First-principles data

Formula  Space group  Case  Method  Remark  CBM effective mass [m0]
Cd4Mg4Se7Te  Pmm2  -  GGA-PBEsol  -  0.13
cadmium diphosphide  Pna21  (100) biaxial strain, ε = -1%  HSE06  -  0.48
HfSeBr2  R3m  -  HSE06  doubtful  2.50
CaHOBr  P63mc  -  r²SCAN  -  0.37